| Formula | Symmetry | Method | Remark | Heat of formation [eV atom⁻¹] |
|---|---|---|---|---|
| LiBa2Sr2Bi3O12 | Fmmm | optB88-vdW | doubtful: it includes the strain energy of another functional's geometry | -1.95 |